Simulation summary

optB88-vdW//rev-vdW-DF2 gives CHOH adsorbed on a Ru(0001) slab already carrying 1.9 chd per nm² (1.59 nm² cell, chd: 1,3-cyclohexadiene) (remark: the same calculation in rev-vdW-DF2 missed its lab check on clean surfaces; an adsorbed state may be short-lived; the clean surface's cell may differ in width) a ΔE_ads relative to the clean surface (positive = weaker adsorption) of 0.08 eV.